Computed values

Crystal & Space group & Case & Theory & Remark & Result \\
\hline
single Cu atom on freestanding pristine monolayer 1T-PtSe2 & - & - & rev-vdW-DF2 on r2SCAN+rVV10 geometries & not checked against measurements & through-plane migration barrier across the sheet from the landing site 1.26 eV; cross-layer diffusion barrier from the global-minimum site 1.28 eV \\
amorphous SiO2 with 4.1 OH/nm² & - & reaction [C2H3O2]* + Ru(tmm)(CO)3 → [C2H3O2]Ru(tmm)(CO)2* + CO (Ru(tmm)(CO)3 = tricarbonyl(trimethylenemethane)ruthenium) at a full inhibitor layer of acetic acid (bound by AcOH + OH* → C2H3O2* + H2O; 3.4 per nm²), 1.45 nm² supercell & r2SCAN+rVV10 & an unconfirmed saddle; one patch of a glass that a learned potential made; the slab has a lower form & Bader net atomic charge of the reacting O at the saddle point -1.23 e; Bader net atomic charge of the reacting Ru at the saddle point 0.90 e; Bader net atomic charge of the reacting C at the saddle point 1.18 e \\
CH2CHCHCH2 on Ru(10-11) & - & - & detailed balance with unit sticking on RPBE//rev-vdW-DF2 & the same calculation in rev-vdW-DF2 missed its lab check on binding energies & log10 k_des(200 °C) in s⁻¹ 4.4; log10 k_des(300 °C) in s⁻¹ 6.8; log10 k_des(400 °C) in s⁻¹ 8.5 \\
atomic F adsorbed on chlorinated α-Al2O3(0001), with 5.1 terminal Cl and 5.1 bridging OH per nm² & - & 0.73 adsorbates per nm² & r2SCAN+rVV10 & distant slab atoms move, so it may depend on the cell's size; at best metastable, as a reacted form is lower in r2SCAN+rVV10 & shortest adsorbate–surface F–Al distance 1.73 angstrom; d_min(H···F) for O-H···F hydrogen bonds donated by the surface 1.63 angstrom \\
InGaZnO4 & P2/m & interstitial F next to interstitial F, Ga and Zn ordered in rows, charge -1, spin 1/2, about Cs symmetry, nucleus: Zn with 6 O at 2.00 to 2.29 Å, 2.24 Å from the atom with the most spin & r2SCAN on HSE06 geometries & this charge is never the stable one; the isotropic part lacks core polarization & ⁶⁷Zn Fermi contact parameter a -24.9 MHz; ⁶⁷Zn dipolar hyperfine coupling T (A∥ = a_iso + 2T) -2.56 MHz \\
dissociative electron ionisation of an isolated CaH2 molecule giving neutral CaH, H⁺ and 2 outgoing electrons & - & - & B2GP-PLYP-D3(BJ)//ωB97X-D3(BJ) & not checked against measurements & thermodynamic threshold (T = 0 K) 15.98 eV \\
Pt(CH2)(CH3)2Cp adsorbed on Si-terminated PtSi(011) (axes b < a < c) & - & - & r2SCAN+rVV10//rev-vdW-DF2 & the same calculation in rev-vdW-DF2 missed its lab check & formation energy referenced to solid Pt and gas-phase CH4 and H2 7.36 eV \\
surface-hydroxylated m-HfO2(-111) (2.3 OH_t and 2.3 OH_br per nm²) & - & Hf atom (in C9H17HfN2O3; bonded to 2 N and 3 C, and to 2 O of the surface) of the adsorbed product of the step O-Hf(C5H5)(NMe2)2* + O3 → O-Hf(NMe2)2(C5H5O3)* (earlier: HfCp(NMe2)3 binds at O-H and loses NMe2 as HNMe2), adsorbate coverage of 0.76 per nm² & HSE06 ΔSCF on r2SCAN+rVV10 geometries & not checked against measurements; the product may have lower forms; less sure for a transition metal in a compound & Hf 4f7/2 CLS (reference: Hf coordinated to 3 N and 5 C in a free CpHf(NMe2)3 molecule) 0.36 eV \\